DFT results

| Compound | Space group | Method | Remark | Enthalpy of formation [eV atom⁻¹] |
|---|---|---|---|---|
| InGa2AlSb4 | Cm | DFT (PBE) | doubtful: it includes the strain energy of another functional's geometry | -0.13 |
| CdZnPt2F12 | P-1 | PBE+rVV10L | doubtful: it includes the strain energy of another functional's geometry | -1.72 |
| Hf3ZrO8 | I-42m | DFT (PBEsol) | - | -3.62 |
| Ge3S2Te | P-3m1 | DFT (PBEsol) | doubtful: it includes the strain energy of another functional's geometry | -0.19 |
| Ga3PAsSb | Imm2 | DFT (PBEsol) | - | -0.23 |
| La2Au4AgSn | R-3m | LAK | doubtful: it includes the strain energy of another functional's geometry | -0.69 |
| MoTiV2O8 | Cm | DFT (PBEsol) | - | -2.44 |
| BaSnS3 | P3m1 | optB88-vdW | - | -1.00 |
| In4SbAs3 | P3m1 | RPBE+D3 | - | -0.20 |
| ScB5P6 | Amm2 | r2SCAN+rVV10 | doubtful: it relaxed to a cell whose proportions differ from the given one's by over 8% | 0.12 |
| Ni2SbTe2 | P6_3/mmc | DFT-LDA | doubtful: it includes the strain energy of another functional's geometry | -0.26 |
| TlMnSnF7 | Cmcm | PBE+U | - | -2.74 |